{"compound": "Li3Ni3AgO8", "space_group": "R-3m", "method": "RPBE", "net moment [μB per atom]": 0.19}